Computed values

* Mg3Te2Se [Cc]: DFT-HSE06 total magnetic moment per atom 0.0 μB per atom